First-principles data

| Crystal | System | Method | Remark | Result |
|---|---|---|---|---|
| hydroxylated α-cristobalite SiO₂(101) with 4.9 single silanols per nm² | reaction O-H* + Mo(NtBu)2(NMe2)2 → O-Mo(NtBu)2(NMe2)* + HNMe2 (first ligand exchange), 1.63 nm² supercell | ωB97M-V//r²SCAN+rVV10 | not checked against measurements | adsorption energy prior to reaction, negative for binding -1.21 eV; energy of reaction between isolated reactants and isolated products -1.21 eV; best-site reaction energy including product desorption, from separated reactants to separated products (best of the sites found) -1.40 eV; E(adsorbed products) − E(separated reactants), before desorption -1.76 eV; E_des of the gaseous product 0.55 eV |
| clean (1̄11)-oriented monoclinic HfO₂ surface | Cl atom (bonded to Hf, and to 2 Hf of the surface) of intact adsorbed HfCl4, areal coverage of 0.76 per square nanometer | r²SCAN ΔSCF on r²SCAN+rVV10 geometries | its lab check passed, but had no case like this; partly dissociated, with a bond stretched by over 18% | Cl 2p3/2 core ionization energy (relative to the vacuum level of the surface with no adsorbate, calibrated using one experimental peak) 203.82 eV |
| reaction Ir(CH3C(O)CC(CH3)O)(acac)2* → Ir(acac)2* + CH3C(O)CC(CH3)O* on Ir(211) | acac: acetylacetonate | RPBE//rev-vdW-DF2 | this method puts whole depositions too far uphill | reaction energy with each species adsorbed separately -2.61 eV |
| amorphous InGaZnO₄ generated with a cooling rate of 3 K/ps | O atom (bonded to 2 In, 1 Ga and 1 Zn; to 1 In, 1 Ga and 1 Zn without the defect; 3.32 Å from the defect) at an O vacancy holding one H (charge -1; as H on metal; the missing O was bonded to 2 In and 1 Zn; nearest metals Zn at 1.4 Å, Ga at 1.5 Å, In at 2.4 Å, Zn at 2.9 Å and Zn at 3.5 Å) | r²SCAN | such values missed their lab check; a learned potential made the glass; metals trap two of the electrons, and in HSE06 such forms are almost never as stable as charge +1; the sign means little, as η is near 1 | ¹⁷O QCC (C_Q) 2.22 MHz; electric field gradient asymmetry parameter 0.97 |
| reaction NiCp(NO)(g) + 2 SiH4(g) → NiSi2(s) + 2 C2H2(g) + CO(g) + 3 H2(g) + NH3(g) | - | rev-vdW-DF2 | this method missed its lab check, putting depositions too far uphill | ΔE_rxn (electronic) 1.13 eV; reaction Gibbs energy at 200 °C with all gaseous species at partial pressures of 1 bar -1.68 eV; reaction Gibbs energy at 300 °C with all gaseous species at partial pressures of 1 bar -2.23 eV; reaction Gibbs energy at 400 °C with all gaseous species at partial pressures of 1 bar -2.79 eV |
| amorphous indium gallium oxide with an atomic In:Ga ratio of 1:5 | O atom (bonded to 2 Ga at 1.79 to 1.81 Å), defect-free, melt-quenched sample 1 | r²SCAN | such values missed their lab check; a learned potential made the glass | ¹⁷O QCC (C_Q) 5.25 MHz; electric field gradient asymmetry parameter 0.89 |
| α-Al₂O₃ | chromium atom occupying an aluminum lattice site, charge 0, spin 3/2, about C3 symmetry, nucleus: Al with 6 O at 1.85 to 1.97 Å, 2.8 Å from the atom with the most spin, mean of 3 alike | r²SCAN on HSE06 geometries | - | ²⁷Al quadrupolar coupling constant 1.51 MHz; spin density integrated over the atom's Voronoi cell 0.002 electrons |
| monolayer SnS₂ on monolayer ZrS₂ (parallel, AbC BcA stacking) | registry given bottom first, anions in caps, strained to a shared lattice constant a | DFT-LDA | not checked against measurements | VB edge position relative to E_vac on the upper side -6.586 eV; conduction band edge with respect to the vacuum level above the slab -5.712 eV |